DFT results

tetragonal FeKI4 (I4_1/a, no. 88) / r2SCAN+U / volume: 43.9 Å³/atom
orthorhombic CdKRbBr4 (Cmcm, no. 63) / r²SCAN / net moment: 0.00 μB/atom
triclinic VFe3O6 (P1, no. 1) / r2SCAN+U / volume: 11.1 Å³/atom
Bi2SiO4Cl2 (C2/c) / r2SCAN+rVV10 / net moment: 0.00 μB/atom
orthorhombic SnHg2Se4 (Pmn2_1, no. 31) / r2SCAN+rVV10 / net moment: 0.00 μB/atom
orthorhombic Ba3Ra2Br10 (Immm, no. 71) / HSE06 / computed least direct gap: 5.71 eV
monoclinic MoFeBr6 (Cc, no. 9) / r2SCAN+rVV10 / net moment: 0.25 μB/atom
rhombohedral MnAg2TeO6 (R3, no. 146) / r2SCAN+U / energy of formation: -1.12 eV/atom
tetragonal Ba2Cs3As2I (P4/nmm, no. 129) / PBE / volume: 51.0 Å³/atom
orthorhombic PtNa2O2 (Immm, no. 71) / r²SCAN / shear modulus: 31 GPa / Young's modulus: 83 GPa
NaLi4F5 (I4/m) / the Bethe-Salpeter equation (on r2SCAN's bands) / binding energy of the lowest singlet exciton by the Bethe-Salpeter equation: 2.174 eV / height of the first bright exciton above the lowest singlet: 0.000 meV / total oscillator strength of the first bright exciton: 6.91 per nm³ / best-polarised oscillator strength of the first bright exciton: 20.7 per nm³ / height of the lowest singlet exciton above the lowest triplet: 322.7 meV
Am2Mo3Si4 (P21/c) / r²SCAN / energy of formation: -0.50 eV/atom